First-principles data

Q: What does LAK give for Bi2Ge2Se7 (C2/m)?
A: The median energy of the optical transitions is 2.554 eV.

Q: What does DFT-PBEsol give for InNa5F8 (R-3m) (starting from the R-3m structure)?
A: The median energy of the optical transitions is 12.73 eV.